| crystal | symmetry | case | method | remark | result |
|---|---|---|---|---|---|
| hydrogenated a-Si containing 10 atomic percent hydrogen (represented by H₁₂Si₁₀₈) | - | one NH3 molecule, energetically preferred site in one glass model, centered 1.62 Å from the nearest atom of the unperturbed network, closest approach N–Si at 1.90 Å | rev-vdW-DF2 on r²SCAN+rVV10 geometries | not checked against measurements; a learned potential made the glass; bonds of the glass change | incorporation energy relative to the isolated gas species (negative if bound) -0.92 eV |
| TiSi₂ (titanium disilicide) | Fddd | N bound to the Ti vacancy, relative to the defect-free crystal, N adjacent to 2 Si, NH₃ as N source and H₂ as by-product, pure Ti as reservoir for the removed Ti | r²SCAN+rVV10 on rescaled r²SCAN geometries | not checked against measurements | solution energy without ZPE correction 5.03 eV; solution energy including r2SCAN zero-point energy 4.61 eV |
| Ru (elemental ruthenium) | P6₃/mmc | bound vacancy–phosphorus pair, relative to the vacancy-free host, P adjacent to 12 Ru, PH₃ as P source and H₂ as by-product | r2SCAN | not checked against measurements | solution energy without ZPE correction 0.36 eV; heat of solution with zero-point correction 0.14 eV |
| sp²-bonded amorphous BN | - | one Kr atom, energetically preferred site in one glass model, centered 3.07 Å from the nearest atom of the unperturbed network, closest approach Kr–B at 3.14 Å | r²SCAN on r²SCAN+rVV10 geometries | not checked against measurements; the glass is a bond-switching model | incorporation energy relative to the isolated gas species (negative if bound) 0.08 eV |
| an extra Mo atom in hydrogenated amorphous silicon carbonitride (SiCN:H) with 39% H | - | charge +3, Fermi level at mid-gap, mean over cells' lowest sites | r²SCAN+rVV10 on r²SCAN geometries | not checked against measurements; the glass is a bond-switching model; the glass settled further in some cells | solution energy with respect to elemental bulk Mo 7.58 eV; solution energy relative to a free Mo atom 1.60 eV |
| added Cu atom in a-Si₄O₅N₂ | - | defect charge +2, EF at mid-gap, mean over cells (lowest-energy site in each) | r²SCAN+rVV10 on r²SCAN geometries | not checked against measurements; a learned potential made the glass | solution energy with respect to elemental bulk Cu 3.91 eV; solution energy relative to a free Cu atom -0.22 eV |
| amorphous Si₃₆O₇₅H₆ cell representing SiO₂ with one OH per six silicon atoms | - | one Xe atom, energetically preferred site in one glass model, centered 3.43 Å from the nearest atom of the unperturbed network, closest approach Xe–O at 3.50 Å | r²SCAN on r²SCAN+rVV10 geometries | not checked against measurements; the glass is a bond-switching model | incorporation energy relative to the isolated gas species (negative if bound) -0.08 eV |
| ZrN (zirconium(III) nitride) | Fm3̄m | nickel atom occupying a zirconium lattice site, rich limits from the elemental reference phases or the onset of spontaneous vacancy formation, neglecting secondary compound phases | optB86b-vdW on r²SCAN geometries | not checked against measurements | solution energy of Ni under Zr-rich conditions, relative to bulk Ni 3.57 eV; solution energy of Ni under N-rich conditions, relative to bulk Ni 0.75 eV |
| densified SiO₂ glass | - | one Xe atom, energetically preferred site in one glass model, centered 2.77 Å from the nearest atom of the unperturbed network, closest approach Xe–O at 3.00 Å | rev-vdW-DF2 on r²SCAN+rVV10 geometries | not checked against measurements; the glass is a bond-switching model | incorporation energy relative to the isolated gas species (negative if bound) 0.88 eV |
| CuAl₂ (copper dialuminide) | I4/mcm | O bound to the Al vacancy, O coordination: 3 Al, vacancy E_f included, O ref.: H₂O with H₂ evolved, Al ref.: pure element | PBEsol on rescaled r²SCAN geometries | not checked against measurements | solution energy without ZPE correction 0.11 eV; solution energy including r2SCAN zero-point energy -0.10 eV |
| methyl-terminated OSG (SiCOH) with Me/Si ≈ 0.67 (Si₂₇C₁₈O₄₅H₅₄ cell) | - | one triplet O2 molecule, energetically preferred site in one glass model, centered 2.36 Å from the nearest atom of the unperturbed network, closest approach O–H at 2.52 Å | PBE0-D3(BJ) on r²SCAN+rVV10 geometries | not checked against measurements; the glass is a bond-switching model; the search can miss sites where the gas takes an electron or reacts | incorporation energy relative to the isolated gas species (negative if bound) -0.12 eV |
| hydrogenated amorphous silicon carbide (SiC:H) with 42% H (modelled as Si40C44H60) | - | one triplet O2 molecule, at one cell's lowest site, centred 2.24 Å from the nearest atom of the undisturbed glass, closest contact O to H 2.32 Å | r²SCAN on r²SCAN+rVV10 geometries | not checked against measurements; the glass is a bond-switching model; the search can miss sites where the gas takes an electron or reacts | incorporation energy relative to the isolated gas species (negative if bound) 0.12 eV |
| extra Bi atom in OSG (SiCOH) with a methyl group on every Si | - | defect charge +1, EF at mid-gap, mean over cells (lowest-energy site in each) | PBEsol on r²SCAN geometries | not checked against measurements; the glass is a bond-switching model | solution energy with respect to elemental bulk Bi 3.06 eV; solution energy relative to a free Bi atom 0.15 eV |
| added Cu atom in a-Zr₂Al₂O₇ | - | defect charge -1, EF at mid-gap, mean over cells (lowest-energy site in each) | DD-PBE0 on r²SCAN geometries | not checked against measurements; a learned potential made the glass; charge or spin leaves the guest in some cells; the glass settled further in some cells | solution energy relative to a free Cu atom 0.60 eV |
| organosilica glass (SiCOH) with equimolar CH3 and Si (model composition Si₂₂C₂₂O₃₃H₆₆) | - | one H2O molecule, energetically preferred site in one glass model, centered 2.29 Å from the nearest atom of the unperturbed network, closest approach H–O at 2.09 Å | r²SCAN+rVV10 | not checked against measurements; the glass is a bond-switching model | incorporation energy relative to the isolated gas species (negative if bound) -0.47 eV; change in zero-point energy on dissolution 0.07 eV |
| interstitial In atom in a-SiOₓ (x = 1.5) | - | defect charge +3, EF at mid-gap, mean over cells (lowest-energy site in each) | PBEsol on r²SCAN geometries | not checked against measurements; the glass is a bond-switching model; charge or spin leaves the guest in some cells | solution energy with respect to elemental bulk In 6.06 eV; solution energy relative to a free In atom 3.34 eV |